ScVO2(SO3)2 [P21/c] | perturbation theory (r²SCAN) | electronic permittivity, as AMSET was given it: 3.4
LiYCu2P2 [P-3m1] | r2SCAN meta-GGA | density: 5.27 g/cm³ | energy above competing phases: -29 meV/atom | cohesive energy: 4.29 eV/atom | states at Fermi level: 0.05 per eV per atom
Cs2ZnI4 [Pnma] | r2SCAN meta-GGA | volume: 47.9 Å³/atom
rock-salt promethium nitride | r2SCAN meta-GGA | energy of formation: -1.67 eV/atom